Task: estimate the r2SCAN result for a Si dangling bond (backed by two O and one Ge) with added H near the interface of SiO2 on Ge(001) (1.1 Å into the amorphous SiO2 from interface 2) (remark: one site in one model; a nearby site is lower; a lower state of another sort isn't counted; a lower structure may be missing; the same calculation in HSE06 missed its lab check).
Answer: H binding energy at fixed charge state q = 0 (free-atom reference, positive = bound) 3.77 eV

Task: estimate the HISS result for W_Ga with added H near the a-HfO2/a-InGa3Zn2O8 interface (4.0 Å into the amorphous InGa3Zn2O8 from interface 1) (remark: one site in one model; includes a wider rearrangement of the stack; not checked against measurements).
Answer: binding energy E_b referenced to an isolated H atom, positive for a bound state, for the Fermi level at the valence band maximum of amorphous InGa3Zn2O8 6.44 eV, energy released on binding a free H atom, with the Fermi level at mid-gap of amorphous InGa3Zn2O8 4.53 eV and energy required to remove the H atom to a free atom, with the Fermi level at the CBM of amorphous InGa3Zn2O8 2.12 eV

Task: estimate the r2SCAN result for an O vacancy with added H near the interface of amorphous SiO2 on amorphous InGaZnO4 (1.6 Å into the amorphous SiO2 from interface 1) (remark: one site in one model; a nearby site is lower; a lower state of another sort isn't counted; the passivant doesn't stay bonded at the defect; not checked against measurements).
Answer: H binding energy at fixed charge state q = +1 (free-atom reference, positive = bound) 4.22 eV

Q: What does HISS give for an O vacancy with added H near the interface of amorphous HfO2 on amorphous SiO2 (1.2 Å into the amorphous HfO2 from interface 1) (remark: one site in one model; not checked against measurements)?
A: The H binding energy at fixed charge state q = +1 (free-atom reference, positive = bound) is 3.71 eV and the H binding energy at fixed charge state q = 0 (free-atom reference, positive = bound) is 2.75 eV.

Task: estimate the HISS result for an N dangling bond (backed by three Ga) with added H near the interface of SiO2 on GaN(1-100) (0.9 Å into the GaN from interface 2) (remark: one site in one model; a lower structure may be missing; not checked against measurements).
Answer: H binding energy at fixed charge state q = 0 (free-atom reference, positive = bound) 4.99 eV, binding energy of H in the p-type limit (E_F at the GaN VBM, free-atom reference, positive if bound) 4.99 eV, energy gain on capture of a neutral H atom from vacuum (Fermi level at the centre of the GaN gap, positive if exothermic) 4.93 eV and binding energy relative to an isolated H atom with the Fermi level at the conduction band minimum of GaN (positive = bound) 2.90 eV

Task: estimate the r2SCAN result for an O vacancy with added H near the interface of amorphous Al2O3 on amorphous SiO2 (1.2 Å into the amorphous Al2O3 from interface 1) (remark: one site in one model; a nearby site is lower; a lower state of another sort isn't counted; includes a wider rearrangement of the stack; a lower structure may be missing; not checked against measurements).
Answer: energy released on binding a free H atom, with the Fermi level at mid-gap of amorphous Al2O3 2.94 eV

Q: What does HSE06 give for Mg_Ga with added H near the a-Al2O3/a-InGaZnO4 interface (2.3 Å into the amorphous InGaZnO4 from interface 1) (remark: one site in one model; includes a wider rearrangement of the stack; not checked against measurements)?
A: The H binding energy at fixed charge state q = +1 (free-atom reference, positive = bound) is 3.75 eV, the binding energy E_b referenced to an isolated H atom, positive for a bound state, for the Fermi level at the valence band maximum of amorphous InGaZnO4 is 5.67 eV and the energy released on binding a free H atom, with the Fermi level at mid-gap of amorphous InGaZnO4 is 4.41 eV.

Task: estimate the r2SCAN result for Ge_In with added H near the a-Al2O3/a-In3GaZn2O8 interface (2.3 Å into the amorphous In3GaZn2O8 from interface 1) (remark: one site in one model; not checked against measurements).
Answer: binding energy E_b referenced to an isolated H atom, positive for a bound state, for the Fermi level at the valence band maximum of amorphous In3GaZn2O8 4.80 eV, energy released on binding a free H atom, with the Fermi level at mid-gap of amorphous In3GaZn2O8 4.21 eV and energy required to remove the H atom to a free atom, with the Fermi level at the CBM of amorphous In3GaZn2O8 3.62 eV

Task: estimate the HISS result for a Si dangling bond (backed by three Si, a centre of the Pb family) with added H near the interface of SiO2 on a Si(001) substrate (model #3) (0.9 Å into the Si from interface 1) (remark: one site in one model; a lower structure may be missing; the same calculation in HSE06 missed its lab check).
Answer: H binding energy at fixed charge state q = 0 (free-atom reference, positive = bound) 3.50 eV, energy required to remove H as a free atom with E_F at the top of the Si valence band 3.43 eV, binding energy relative to an isolated H atom with the Fermi level at Si midgap (positive = bound) 3.50 eV and energy gained on binding a free hydrogen atom when the Fermi level lies at the conduction band minimum of silicon 3.29 eV

Task: estimate the HSE06 result for a near-interfacial Si DB (three back bonds to C) with added H in a stack of SiO2 on (1-100)-face 4H-SiC (0.3 Å into the 4H-SiC from interface 1) (remark: one site in one model; a lower structure may be missing; this method missed its lab check).
Answer: H binding energy at fixed charge state q = 0 (free-atom reference, positive = bound) 3.86 eV, energy released on capture of an isolated hydrogen atom from vacuum (E_F − E_V = 0 in 4H-SiC) 2.28 eV, binding energy relative to an isolated H atom with the Fermi level at midgap of 4H-SiC (positive = bound) 3.85 eV and H removal energy referenced to the free atom at E_F = E_v + E_g of 4H-SiC (positive if bound) 3.67 eV

Task: estimate the HISS result for an N dangling bond (backed by two Si and one Ga) with added H near the interface of Si3N4 on the polar faces of GaN (1.4 Å into the amorphous Si3N4 from interface 1, the Ga face, (0001), of GaN against Si3N4) (remark: one site in one model; a lower structure may be missing; not checked against measurements).
Answer: H binding energy at fixed charge state q = 0 (free-atom reference, positive = bound) 5.07 eV, binding energy of H in the p-type limit (E_F at the GaN VBM, free-atom reference, positive if bound) 5.07 eV, energy gain on capture of a neutral H atom from vacuum (Fermi level at the centre of the GaN gap, positive if exothermic) 4.02 eV and binding energy relative to an isolated H atom with the Fermi level at the conduction band minimum of GaN (positive = bound) 1.99 eV

Q: What does r2SCAN give for an O vacancy with added H near the interface of La-doped HfO2/SiO2 on Si(001) (0.2 Å into the amorphous HfO2 from interface 2, the first interface of SiO2 with HfO2) (remark: one site in one model; includes a wider rearrangement of the stack; a lower structure may be missing; not checked against measurements)?
A: The binding energy relative to an isolated H atom with the Fermi level at Si midgap (positive = bound) is 1.97 eV and the energy gained on binding a free hydrogen atom when the Fermi level lies at the conduction band minimum of silicon is 2.35 eV.

Task: estimate the r2SCAN result for an O vacancy with added H near the interface of orthorhombic Hf0.5Zr0.5O2(100) on amorphous SiO2 (0.7 Å into the orthorhombic Hf0.5Zr0.5O2 from interface 1) (remark: one site in one model; not checked against measurements).
Answer: H binding energy at fixed charge state q = +1 (free-atom reference, positive = bound) 3.67 eV and binding energy (positive if bound) relative to a free H atom (Fermi level at the CBM of orthorhombic Hf0.5Zr0.5O2) 3.33 eV

Task: estimate the HSE06 result for a V_O–H complex near the a-Al2O3/bixbyite In2O3(001) interface (5.2 Å into the amorphous Al2O3 from interface 1) (remark: one site in one model; the defect moves or rebonds away from this site; includes a wider rearrangement of the stack; not checked against measurements).
Answer: H binding energy at fixed charge state q = +1 (free-atom reference, positive = bound) 3.47 eV

Task: estimate the HSE06+D3(BJ) result for the oxygen dangling bond (two hafnium neighbors) with added hydrogen close to the interface of amorphous HfO2 on single-layer WS2 (1.2 Å into the amorphous HfO2 from interface 1) (remark: one site in one model; a lower structure may be missing; not checked against measurements).
Answer: H binding energy at fixed charge state q = 0 (free-atom reference, positive = bound) 5.15 eV, binding energy (positive if bound) relative to a free H atom (Fermi level at the VBM of monolayer WS2) 5.14 eV, binding energy (positive if bound) relative to a free H atom (Fermi level at mid-gap of monolayer WS2) 4.11 eV and binding energy (positive if bound) relative to a free H atom (Fermi level at the CBM of monolayer WS2) 3.07 eV

Q: What does HISS give for an O vacancy with added H near the interface of Al2O3 on Si(001) (0.2 Å into the amorphous Al2O3 from interface 1, the upper (001) face of Si against Al2O3) (remark: one site in one model; its depth differs with its charge; not checked against measurements)?
A: The energy gained on binding a free hydrogen atom when the Fermi level lies at the conduction band minimum of silicon is 1.76 eV.